With GGA-PBEsol, we obtain for substitutional Cl on the Sc site at the Al3Sc(111)/Ru(0001) coincidence interface (A = 0.87 nm² per solute, coincidence lattice of 3:13 surface meshes, azimuthal rotation 16.1°, Ru strained by 2.7% and 2.7%) (remark: the same calculation in r2SCAN missed its lab check; an idealized interface, with no sites tried inside the Ru; the conductor would break within itself first) a free-surface minus interface segregation energy per solute atom (Rice-Wang, negative = embrittling), with the solute on the Ru fracture surface of -1.67 eV.

Calculations on solid W(C5Me5)(C4H6)(NO) (C4H6 has SMILES C=CC=C) (molecular crystal, space group P21/c, Z = 4 in the primitive cell, hypothetical structure based on the Mo analogue) with r²SCAN+rVV10//rev-vdW-DF2 (remark: the same calculation in rev-vdW-DF2 missed its lab check on differences between like compounds) yield a sublimation energy excluding zero-point and thermal contributions of 125.9 kJ/mol and an approximate solid-to-gas enthalpy change at 298 K (static energy change − 2RT) of 121.0 kJ/mol.

With HSE, we obtain for interstitial O in monoclinic hafnium oxide (space group P2_1/c, no. 14) (charge -1, spin 1/2, about C1 symmetry, nucleus: Hf with 7 O at 2.05 to 2.25 Å, 3.17 Å from the atom with the most spin) (remark: this charge is never the stable one) a site spin magnetisation (Voronoi-cell integration) of -0.006 electrons and a N_d↑ − N_d↓ in the atom's PAW sphere of -0.006 electrons.

With PBE0-D3(BJ)//ωB97X-D3(BJ), we obtain for the gas-phase dissociative electron attachment e⁻ + Zn(acac)2 → Zn(acac)⁻ + acac (acac: acetylacetonato) (remark: not checked against measurements) a thermochemical threshold at 0 K of 2.88 eV.

With PBE0-D3(BJ)//ωB97X-D3(BJ), we obtain for the CFBrI + Br⁺ + 2e⁻ channel in the electron ionization of gas-phase CFBr2I a thermochemical threshold at 0 K of 14.15 eV.

With r²SCAN, we obtain for the hcp Ru(0001) / 7 atomic planes of N-terminated rock-salt TiN(111) / hcp Ru(0001) junction (listed from the bottom up, matched at 9:7:9 surface cells, strained by up to 1.6%, each crystal's close-packed rows turned from the last one's by 19° then 19°) (remark: an idealized interface) a lower Ru/TiN interfacial interlayer spacing of 1.77 Å, a d_min(Ru-N) between the bottom Ru and the TiN of 2.00 Å and a d_min(Ru-Ti) between the bottom Ru and the TiN of 2.83 Å.

Calculations on Pd2Be (space group I4/mmm) (r2SCAN structure) with LAK yield a ballistic-limit conductance per cross-sectional area, current crossing the (001) plane of 0.754 ×10¹⁵ S/m², a ballistic-limit conductance per cross-sectional area, current crossing the (100) plane of 0.842 ×10¹⁵ S/m², a ballistic-limit conductance per cross-sectional area, current crossing the (110) plane of 0.832 ×10¹⁵ S/m², a ballistic-limit conductance per cross-sectional area, current crossing the (101) plane of 0.820 ×10¹⁵ S/m² and a ballistic-limit conductance per cross-sectional area, current crossing the (111) plane of 0.836 ×10¹⁵ S/m².

Calculations on gaseous MoOBr3 (name: tribromooxomolybdenum) with ωB97M-V//ωB97X-D3(BJ) (remark: not checked against measurements) yield an IE_ad of 8.58 eV, an EA (vertical) of 2.89 eV, an EA_adiab of 3.38 eV and a vertical detachment energy (VDE) of the anion of 3.73 eV.

With r²SCAN+rVV10, we obtain for a 2-atom Pt cluster on bare wurtzite ZnO(10-10) (lowest flat-lying form) a shortest Pt-Pt bond length in the cluster of 2.47 Å, a shortest adsorbate–O(surface) distance of 2.04 Å, a total Bader charge of the cluster of -0.03 e, a μ_spin(cluster), Hirshfeld of 1.7 μB and a cluster–support adhesion energy, E_adh (gas-phase cluster fixed in the adsorbed geometry as reference, positive for binding) of 3.99 eV.

With optB86b-vdW on r²SCAN geometries, we obtain for solute Ti atoms in tetragonal copper dialuminide (space group I4/mcm, no. 140) (Δμ_i ≤ 0 and vacancy E_f ≥ 0 as the only bounds on the rich limits, no limits from other compounds) (remark: the same calculation in r2SCAN missed its lab check) an equilibrium activation energy for diffusion by the Al vacancy mechanism, relative to its most stable site (Cu-rich limit) of 1.74 eV and an activation energy for Al-vacancy-mediated diffusion at equilibrium under Al-rich conditions, referenced to the most stable site of 1.98 eV.

Calculations on SiICH3 adsorbed on Si-terminated hexagonal MoSi2(10-11) with rev-vdW-DF2 yield a shortest Si(adsorbate)–Si(surface) bond length of 2.38 Å, a d_min(Si–Mo), adsorbate Si to surface Mo of 2.50 Å, a d_min(I–Si), adsorbate I to surface Si of 2.86 Å, a length of the C–H bond in the adsorbed state of 1.10 Å, a length of the C–Si bond in the adsorbed state of 1.89 Å and a length of the Si–I bond in the adsorbed state of 2.68 Å.

With PBE0-D3(BJ), we obtain for gaseous GaH2(SiMe3) a d(Ga-H), centre to ligand of 1.568 Å, a d(Ga-Si), centre to ligand of 2.412 Å, a q(Ga) of the central atom, IAO of 0.29 e and a q(Ga) of the central atom from Bader analysis of 0.81 e.

With HSE, we obtain for an O atom (bonded to 1 Si at 1.61 Å and 1 Al at 1.72 Å with an angle of 122°; 4.0 Å from the defect's centre; 0.8 Å into the amorphous SiO2 from the interface) at interstitial H (charge -1; 0.3 Å into the amorphous SiO2 from the interface) in a stack of amorphous Al2O3/amorphous SiO2 heterostructure (remark: one small model of the interface; includes a wider rearrangement of the stack; atoms move off their sites) a ground-state intrinsic atomic orbital charge q_IAO of O of -0.94 e.

With ωB97M-V//PBE0-D3(BJ), we obtain for the gas-phase reaction Si(nPr)Cl3 + HF → Si(nPr)FCl2 + HCl a heat of reaction at 298 K (ΔH, negative if exothermic) of -48.7 kJ/mol, a free energy change ΔG for the reaction at 298 K, 1 bar of -49 kJ/mol, a free energy change ΔG for the reaction at 500 K, 1 bar of -50 kJ/mol and a free energy change ΔG for the reaction at 700 K, 1 bar of -50 kJ/mol.

Calculations on free-standing 2H-WS2 monolayer with Zn at the W site with HSE (remark: such sites, shapes and spins missed their lab check) yield a net magnetic moment from spin at q = +1 of 1 μB, a nearest-neighbour Zn–S distance in charge state +1 of 2.49 Å, a Bader charge of the Zn atom in charge state +1 of 0.98 e, a nearest-neighbour Zn–S distance in charge state 0 of 2.47 Å, a Bader charge of the Zn atom in charge state 0 of 1.00 e and a nearest-neighbour Zn–S distance in charge state -1 of 2.48 Å.

With harmonic transition-state theory on rev-vdW-DF2, we obtain for the reaction CH3O* → CH3* + O* on Si-terminated MnP-type RhSi(011) (axes b < a < c) (remark: this method missed its lab check on barriers) a log10 k_fwd (s⁻¹) at 200 °C of -10.6, a log10 k_fwd (s⁻¹) at 300 °C of -6.6, a log10 k_fwd (s⁻¹) at 400 °C of -3.8 and a base-10 logarithm of the per-site reverse rate constant in s⁻¹ at 300 °C and unit coverages of -5.7.